DFT results

Calculations on ordered In1.5Al0.5O3 (space group No. 206) with r2SCAN yield an energy of formation of -2.15 eV per atom.
With r²SCAN+rVV10, we obtain for Y9Ba2B12 (space group No. 150) a volume of 18.4 Å³ per atom.